Simulation summary

* monoclinic ZrO2 in No. 14, Cl–F complex (Cl_O–F_O), charge +1, spin 1/2, on the O site with 3 Zr at a mean 2.09 Å and the O site with 3 Zr at a mean 2.09 Å, about C1 symmetry, nucleus: Zr with 7 O at 2.05 to 2.28 Å, 3.18 Å from the atom with the most spin: HSE06 (remark: hardly checked against measurements for such a metal; much of the isotropic part may be the PAW potential's error; the isotropic part is numerically unsure by about 3 MHz; the orbital term is left out, and may be large; the isotropic part lacks core polarization) principal ⁹¹Zr hyperfine value (smallest in size) 12.0 MHz, principal ⁹¹Zr hyperfine value (middle in size) 20.9 MHz, principal ⁹¹Zr hyperfine value (largest in size) 26.5 MHz
* ordered Hf0.5Zr0.5O2 in No. 7, C–Sr complex (C_O–Sr_Hf), polar orthorhombic phase, Hf and Zr in alternate (001) planes, charge -1, spin 1/2, on the O site with 2 Hf and 1 Zr at a mean 2.11 Å, about C1 symmetry, nucleus: Zr with 7 O at 2.05 to 2.30 Å, 3.55 Å from the atom with the most spin: HSE06 (remark: the isotropic part is numerically unsure by about 3 MHz; the isotropic part lacks core polarization) principal ⁹¹Zr hyperfine value (smallest in size) -4.06 MHz, principal ⁹¹Zr hyperfine value (middle in size) -4.35 MHz, principal ⁹¹Zr hyperfine value (largest in size) -8.05 MHz